Computed values

Within PBEsol, NaZnP (P6_3/mmc, hexagonal) is found to have a crystal density of 3.35 g/cm³.

TlGeH (P-3m1, trigonal) was studied in r2SCAN+rVV10, where its crystal density equals 6.77 g/cm³, its E_compound − E_competing phases equals 224 meV atom⁻¹, its cohesive energy equals 2.69 eV/atom and its density of states at the Fermi level equals 0.31 per eV per atom.

Within r2SCAN, orthorhombic TiNiSi (Pnma, orthorhombic) is found to have a crystal density of 5.76 g/cm³, an E_compound − E_competing phases of -82 meV atom⁻¹, a cohesive energy of 5.52 eV/atom and a density of states at the Fermi level of 0.12 per eV per atom.

Within r2SCAN, La2C2Cl (P3121) is found to have a crystal density of 5.36 g/cm³, a cohesive energy of 5.99 eV/atom and a density of states at the Fermi level of 0.332 per eV per atom.

CaZn(SeCN)4 (P1, triclinic) was studied in r2SCAN, where its crystal density equals 2.56 g/cm³, its E_compound − E_competing phases equals 376 meV atom⁻¹ and its cohesive energy equals 4.60 eV/atom.

K3Cu4S4 (P2/m) was studied in r2SCAN+rVV10, where its crystal density equals 3.59 g/cm³, its E_compound − E_competing phases equals 17 meV atom⁻¹, its cohesive energy equals 3.67 eV/atom and its density of states at the Fermi level equals 0.21 per eV per atom.

Within r2SCAN, Li2Mg2HgCd5 (Amm2) is found to have a crystal density of 6.92 g/cm³, a cohesive energy of 1.43 eV/atom and a density of states at the Fermi level of 0.258 per eV per atom.

Within r2SCAN, L21 Ru2FeSn is found to have a crystal density of 10.58 g/cm³, an E_compound − E_competing phases of -41 meV atom⁻¹, a cohesive energy of 5.23 eV/atom and a density of states at the Fermi level of 0.47 per eV per atom.

Within r2SCAN, Mg2NiPtSn2 (P-4m2, tetragonal) is found to have a crystal density of 7.57 g/cm³, an E_compound − E_competing phases of 17 meV atom⁻¹, a cohesive energy of 3.87 eV/atom and a density of states at the Fermi level of 0.44 per eV per atom.

Li2CaBi2 (I4/mmm) was studied in r2SCAN, where its crystal density equals 6.05 g/cm³, its E_compound − E_competing phases equals 70 meV atom⁻¹, its cohesive energy equals 2.64 eV/atom and its density of states at the Fermi level equals 0.26 per eV per atom.

Pa3Co2Ge3 (Cmcm, orthorhombic) was studied in r2SCAN, where its crystal density equals 11.48 g/cm³ and its cohesive energy equals 5.52 eV/atom.

Be(BF4)F (P2_1, monoclinic) was studied in r2SCAN+rVV10, where its crystal density equals 2.52 g/cm³, its E_compound − E_competing phases equals 5 meV atom⁻¹ and its cohesive energy equals 5.32 eV/atom.

SiO2 (P4nc, tetragonal) was studied in r2SCAN+rVV10, where its crystal density equals 2.31 g/cm³ and its cohesive energy equals 6.53 eV/atom. In the lab, SiO2 (phase not stated) shows a cohesive energy of 445.8 kcal/mol, or 6.444 eV per atom (atomization enthalpy of polymeric solid). In the lab, SiO2 (α-tridymite) shows a density of 2.26 g/cm³.

Within r2SCAN, HP-Bi2O3 is found to have a crystal density of 9.64 g/cm³, an E_compound − E_competing phases of 35 meV atom⁻¹ and a cohesive energy of 3.87 eV/atom. As measured, Bi2O3 (monoclinic, P21/c) has a cohesive energy of 3.573 eV per atom (0 K). As measured, Bi2O3 (α (bismite), P21/c) has a density of 9.371 g/cm³ (X-ray).

Tl2Mo2O7 (C2/c, monoclinic) was studied in r2SCAN+rVV10, where its crystal density equals 6.01 g/cm³, its E_compound − E_competing phases equals 43 meV atom⁻¹ and its cohesive energy equals 5.15 eV/atom.

Within r2SCAN, CsTlO2 (R-3m, rhombohedral) is found to have a crystal density of 8.31 g/cm³.

Sr3Hg8Tl3Te2 (R-3m, rhombohedral) was studied in r2SCAN+rVV10, where its crystal density equals 9.64 g/cm³, its E_compound − E_competing phases equals 45 meV atom⁻¹, its cohesive energy equals 2.10 eV/atom and its density of states at the Fermi level equals 0.35 per eV per atom.

Within r2SCAN, HfMo2O8 (I-4m2) is found to have a crystal density of 5.36 g/cm³, an E_compound − E_competing phases of 134 meV atom⁻¹ and a cohesive energy of 6.09 eV/atom.

LuCuHgSe3 (P63mc) was studied in PBE, where its crystal density equals 7.40 g/cm³, its E_compound − E_competing phases equals 48 meV atom⁻¹ and its cohesive energy equals 3.43 eV/atom.

Within r2SCAN, Na2H4Te2O7 (P-1) is found to have a crystal density of 3.56 g/cm³, an E_compound − E_competing phases of -10 meV atom⁻¹ and a cohesive energy of 3.69 eV/atom.

CsGaO2 (Imma, orthorhombic) was studied in r2SCAN, where its crystal density equals 4.62 g/cm³ and its cohesive energy equals 4.27 eV/atom.

B11 ZrAg (P4/nmm) was studied in r2SCAN, where its crystal density equals 8.26 g/cm³, its E_compound − E_competing phases equals -27 meV atom⁻¹, its cohesive energy equals 4.40 eV/atom and its density of states at the Fermi level equals 0.55 per eV per atom.

β-SnB4O7 was studied in r2SCAN+rVV10, where its crystal density equals 4.48 g/cm³, its E_compound − E_competing phases equals -21 meV atom⁻¹ and its cohesive energy equals 6.48 eV/atom. When it is measured, the density is 4.44 g/cm³ (β, calculated from X-ray cell).

Within r2SCAN+rVV10, Cs3Cu3Sb2 (R-3m, rhombohedral) is found to have a crystal density of 5.12 g/cm³, an E_compound − E_competing phases of 109 meV atom⁻¹ and a cohesive energy of 2.82 eV/atom.